Calculated properties

SnCu2Ba (R-3m), constrained to the BaAu2Sn lattice by DFT (PBEsol) -> basal-plane ρ_e-ph at 300 K 34.98 uOhm cm, phonon contribution to the c-axis resistivity at 300 K 161.5 uOhm cm, total EPC strength λ 0.562, electronic MFP λ_e (T = 300 K) 5.456 nm
PdB3 (P-6m2) by DFT (r2SCAN) -> basal-plane ρ_e-ph at 300 K 38.58 uOhm cm, phonon contribution to the c-axis resistivity at 300 K 9.327 uOhm cm, total EPC strength λ 0.801, electronic MFP λ_e (T = 300 K) 5.182 nm